Computed values

formula  symmetry  case  theory  result
NaYGe2N4  I-4  -  LDA  net magnetization 0.00 μB per atom
LuNbN2  P63/mmc  -  r2SCAN+rVV10  computed band gap volume deformation potential 2.92 eV; pressure coefficient of the energy gap (dE_g/dp) -11.0 meV per GPa; computed dE_g^dir/d ln V 1.29 eV
Al2Li3Rh  Amm2, no. 38  -  r2SCAN  net magnetization 0.00 μB per atom
lanthanum monochloride  P63/mmc, no. 194  wavelength: 633, thickness: 10  r2SCAN+rVV10, for the best-conducting or the mean polarisation  lowest plasmon excitation energy (polarization-averaged or polarized along the best-conducting direction) 5.30 eV
Br5Cd3I  Pmn21, no. 31  -  r2SCAN  crystal density 5.01 g cm⁻³; E_compound − E_competing phases 24 meV atom⁻¹; cohesive energy per atom 2.22 eV/atom
CdTe2Zn  P-4m2, no. 115  temperature: 300, bands: hse06, carriers: electrons, doping: 19  perturbation theory (r2SCAN)  ion-clamped dielectric constant passed to AMSET 7.7
RaBaBi  I4/mmm  -  r2SCAN  logarithmic moment ω_log of the Eliashberg spectral function at the r2SCAN level 5.6 meV; product λ⟨ω²⟩ of EPC constant and mean square phonon frequency 12 meV²
GeSb4Te4  P-3m1, no. 164  -  r2SCAN+rVV10  average C_abs/V of a small sphere in water (λ = 400–700 nm) 6.9 μm² per μm³